First-principles data

Q: What does ωB97M-V/SMD//B3LYP-D4 give for the fourth intermediate in the aqueous cleavage of the Si-N bond of Si(NH2)2(OH)-NHSiH3 (a cluster model of silicon nitride) by acid hydrolysis with H3O⁺ (4 further explicit waters, etchant at 1 mol/L, associative path; at this point: adduct)?
A: The WBI(Si–N_leaving) is 0.64, the partial charge on the central Si from IAO population analysis is 1.76 e and the IAO-derived partial atomic charge on the N being displaced is -1.16 e.

Q: What does ωB97M-V/SMD//B3LYP-D4 give for the fifth intermediate in the aqueous cleavage of the Si-N bond of Si(NHSiH3)(NH2)2-NH2 (a cluster model of silicon nitride) by H3PO4 (3 further explicit waters, etchant at 1 mol/L, associative path; at this point: adduct)?
A: The WBI(Si–N_leaving) is 0.45, the partial charge on the central Si from IAO population analysis is 1.73 e and the IAO-derived partial atomic charge on the N being displaced is -0.75 e.

Q: What does ωB97M-V/SMD//B3LYP-D4 give for the second intermediate in the aqueous cleavage of the Si-N bond of Si(NH2)2(OH)-NH2 (a cluster model of silicon nitride) by HF with HCl (3 further explicit waters, etchant at 1 mol/L, its parts already together, associative path; at this point: adduct)?
A: The WBI(Si–N_leaving) is 0.46, the partial charge on the central Si from IAO population analysis is 1.80 e and the IAO-derived partial atomic charge on the N being displaced is -0.77 e.

Task: estimate the ωB97M-V/SMD//B3LYP-D4 result for the first intermediate along the reaction coordinate for breaking the Si-N bond of Si(NH2)F2-N(SiH3)2 (a cluster representing silicon nitride) with H2PO4⁻ in aqueous medium (3 further explicit waters, etchant at 1 mol/L, associative path; at this point: adduct).
Answer: WBI(Si–N_leaving) 0.72, partial charge on the central Si from IAO population analysis 1.86 e, IAO-derived partial atomic charge on the N being displaced -1.32 e and WBI of the newly formed Si–O bond 0.60

Q: What does ωB97M-V/SMD//B3LYP-D4 give for the fourth intermediate in the aqueous cleavage of the Si-N bond of Si(NHSiH3)(NH2)2-NH2 (a cluster model of silicon nitride) by two HF (3 further explicit waters, etchant at 1 mol/L, its parts already together, associative path; at this point: adduct)?
A: The WBI(Si–N_leaving) is 0.66, the partial charge on the central Si from IAO population analysis is 1.76 e and the IAO-derived partial atomic charge on the N being displaced is -0.99 e.

Task: estimate the ωB97M-V/SMD//B3LYP-D4 result for the first intermediate in the aqueous cleavage of the Si-N bond of Si(NH2)2(OH)-N(SiH3)2 (a cluster model of silicon nitride) by HF with H3PO4 (3 further explicit waters, etchant at 1 mol/L, its parts already together, associative path; at this point: adduct).
Answer: WBI(Si–N_leaving) 0.66, partial charge on the central Si from IAO population analysis 1.75 e and IAO-derived partial atomic charge on the N being displaced -1.34 e

Q: What does ωB97M-V/SMD//B3LYP-D4 give for the second transition state of the Si-N bond-breaking wet-etch reaction between aqueous H3PO4 and Si(NH2)2(OH)-NHSiH3 (SiN_x cluster model) (2 further explicit waters, etchant at 1 mol/L, associative path; at this point: Si-O forms)?
A: The WBI(Si–N_leaving) is 0.70, the partial charge on the central Si from IAO population analysis is 1.76 e, the IAO-derived partial atomic charge on the N being displaced is -1.21 e and the WBI of the forming Si–O bond is 0.23.

Q: What does ωB97M-V/SMD//B3LYP-D4 give for the first intermediate (INT1) in the aqueous reaction of H3PO4 with Si(NH2)2(OH)-NHSiH3 (silicon nitride cluster model, Si-N scission) (no further explicit waters, etchant at 1 mol/L, associative path; at this point: adduct)?
A: The WBI(Si–N_leaving) is 0.79, the partial charge on the central Si from IAO population analysis is 1.80 e and the IAO-derived partial atomic charge on the N being displaced is -1.19 e.

Task: estimate the ωB97M-V/SMD//B3LYP-D4 result for the fourth transition state in the aqueous cleavage of the Si-N bond of Si(OH)2F-NHSiH3 (a cluster model of silicon nitride) by HF with H3PO4 (3 further explicit waters, etchant at 1 mol/L, its parts already together, associative path; at this point: Si-N breaks).
Answer: WBI(Si–N_leaving) 0.10, partial charge on the central Si from IAO population analysis 2.03 e and IAO-derived partial atomic charge on the N being displaced -1.02 e

Task: estimate the ωB97M-V/SMD//B3LYP-D4 result for the first intermediate in the cleavage of the Si–N bond of the SiCN cluster model SiF3-NHCH3 by HF2⁻ in water (3 further explicit waters, etchant at 1 mol/L, associative path; at this point: adduct).
Answer: WBI(Si–N_leaving) 0.75, partial charge on the central Si from IAO population analysis 1.99 e and IAO-derived partial atomic charge on the N being displaced -0.86 e

Q: What does ωB97M-V/SMD//B3LYP-D4 give for TS3 for Si–N cleavage in Si(NH2)(OH)2-N(SiH3)2 (Si3N4 cluster model) by HF in water (3 further explicit waters, etchant at 1 mol/L, associative path; at this point: H transfer)?
A: The WBI(Si–N_leaving) is 0.41, the partial charge on the central Si from IAO population analysis is 1.87 e and the IAO-derived partial atomic charge on the N being displaced is -1.09 e.

Task: estimate the ωB97M-V/SMD//B3LYP-D4 result for the first intermediate in the aqueous cleavage of the Si-N bond of Si(OH)3-N(CH3)SiH3 (a cluster model of SiCN) by water (helped by H3PO4) (3 further explicit waters, etchant at 1 mol/L, associative path; at this point: adduct).
Answer: WBI(Si–N_leaving) 0.43, partial charge on the central Si from IAO population analysis 1.84 e and IAO-derived partial atomic charge on the N being displaced -0.78 e

Q: What does ωB97M-V/SMD//B3LYP-D4 give for the first transition state of the Si-N bond-breaking wet-etch reaction between aqueous HF and Si(OH)3-NH2 (SiN_x cluster model) (2 further explicit waters, etchant at 1 mol/L, associative path; at this point: Si-F forms)?
A: The WBI(Si–N_leaving) is 0.53, the partial charge on the central Si from IAO population analysis is 1.91 e, the IAO-derived partial atomic charge on the N being displaced is -0.78 e and the WBI of the forming Si–F bond is 0.12.

Task: estimate the ωB97M-V/SMD//B3LYP-D4 result for the fourth transition state in the aqueous cleavage of the Si-N bond of Si(OSiH3)2(NH2)-NHSiH3 (a cluster model of silicon oxynitride) by H2F3⁻ (3 further explicit waters, etchant at 1 mol/L, associative path; at this point: Si-N breaks).
Answer: WBI(Si–N_leaving) 0.09, partial charge on the central Si from IAO population analysis 1.92 e and IAO-derived partial atomic charge on the N being displaced -1.00 e

Task: estimate the ωB97M-V/SMD//B3LYP-D4 result for the second transition state of the Si-N bond-breaking wet-etch reaction between aqueous H3PO4 and Si(NHSiH3)2(OH)-NHSiH3 (SiN_x cluster model) (3 further explicit waters, etchant at 1 mol/L, associative path; at this point: Si-N breaks).
Answer: WBI(Si–N_leaving) 0.15, partial charge on the central Si from IAO population analysis 1.80 e and IAO-derived partial atomic charge on the N being displaced -0.99 e

Task: estimate the ωB97M-V/SMD//B3LYP-D4 result for the intermediate in the aqueous cleavage of the Si-N bond of Si(CH3)2(NH2)-NHSiH3 (a cluster model of SiCN) by HO2⁻ (keeping its O-O bond) (3 further explicit waters, etchant at 1 mol/L, associative path; at this point: adduct).
Answer: WBI(Si–N_leaving) 0.56, partial charge on the central Si from IAO population analysis 1.55 e, IAO-derived partial atomic charge on the N being displaced -1.16 e and WBI of the newly formed Si–O bond 0.37

Task: estimate the ωB97M-V/SMD//B3LYP-D4 result for the fourth intermediate in the aqueous cleavage of the Si-N bond of Si(NHSiH3)2(NH2)-NHSiH3 (a cluster model of silicon nitride) by acid hydrolysis with H3O⁺ (3 further explicit waters, etchant at 1 mol/L, associative path; at this point: adduct).
Answer: WBI(Si–N_leaving) 0.41, partial charge on the central Si from IAO population analysis 1.74 e, IAO-derived partial atomic charge on the N being displaced -0.93 e and WBI of the newly formed Si–O bond 0.74

Task: estimate the ωB97M-V/SMD//B3LYP-D4 result for the second transition state in the aqueous cleavage of the Si-N bond of Si(OPO(OH)2)(OH)2-NHSiH3 (a cluster model of nitride in phosphoric acid) by two HF (3 further explicit waters, etchant at 1 mol/L, its parts already together, associative path; at this point: H transfer).
Answer: WBI(Si–N_leaving) 0.63, partial charge on the central Si from IAO population analysis 1.88 e and IAO-derived partial atomic charge on the N being displaced -1.09 e

Q: What does ωB97M-V/SMD//B3LYP-D4 give for the second intermediate in the aqueous cleavage of the Si-N bond of Si(CH2SiH3)(OH)2-NHSiH3 (a cluster model of SiCN) by F⁻ with NH4⁺ (3 further explicit waters, etchant at 1 mol/L, its parts already together, associative path; at this point: adduct)?
A: The WBI(Si–N_leaving) is 0.35, the partial charge on the central Si from IAO population analysis is 1.78 e, the IAO-derived partial atomic charge on the N being displaced is -0.94 e and the WBI of the newly formed Si–F bond is 0.48.

Task: estimate the ωB97M-V/SMD//B3LYP-D4 result for the third transition state (TS3) on the pathway in which OH⁻ attacks SiF3-N(CH3)2 (a cluster representing SiCN) in water and cleaves its Si–N bond (3 further explicit waters, etchant at 1 mol/L, associative path; at this point: 2 H transfers).
Answer: WBI(Si–N_leaving) 0.43, partial charge on the central Si from IAO population analysis 1.98 e and IAO-derived partial atomic charge on the N being displaced -0.49 e

Q: What does ωB97M-V/SMD//B3LYP-D4 give for the second intermediate in the aqueous cleavage of the Si-N bond of SiH(OH)2-NHSiH3 (a cluster model of silicon nitride) by HF2⁻ with NH4⁺ (3 further explicit waters, etchant at 1 mol/L, its parts already together, associative path; at this point: adduct)?
A: The WBI(Si–N_leaving) is 0.39, the partial charge on the central Si from IAO population analysis is 1.65 e, the IAO-derived partial atomic charge on the N being displaced is -0.95 e and the WBI of the newly formed Si–F bond is 0.51.

Task: estimate the ωB97M-V/SMD//B3LYP-D4 result for the fourth intermediate in the aqueous cleavage of the Si-N bond of Si(NH2)2F-NHSiH3 (a cluster model of silicon nitride) by HF2⁻ with NH4⁺ (3 further explicit waters, etchant at 1 mol/L, its parts already together, associative path; at this point: adduct).
Answer: WBI(Si–N_leaving) 0.62, IAO-derived partial atomic charge on the N being displaced -1.18 e and WBI of the newly formed Si–O bond 0.58

Q: What does ωB97M-V/SMD//B3LYP-D4 give for the third intermediate (INT3) in the aqueous cleavage of the Si-N bond of SiF3-N(CH3)2, a cluster model of SiCN, by the HF2⁻ anion (3 further explicit waters, etchant at 1 mol/L, associative path; at this point: adduct)?
A: The WBI(Si–N_leaving) is 0.41, the partial charge on the central Si from IAO population analysis is 1.98 e and the IAO-derived partial atomic charge on the N being displaced is -0.47 e.

Q: What does ωB97M-V/SMD//B3LYP-D4 give for the first intermediate in the aqueous cleavage of the Si-N bond of Si(NH2)F2-N(SiH3)2 (a cluster model of silicon nitride) by H3PO4 with H3O⁺ (3 further explicit waters, etchant at 1 mol/L, its parts already together, associative path; at this point: adduct)?
A: The WBI(Si–N_leaving) is 0.79, the partial charge on the central Si from IAO population analysis is 1.91 e, the IAO-derived partial atomic charge on the N being displaced is -1.32 e and the WBI of the newly formed Si–O bond is 0.47.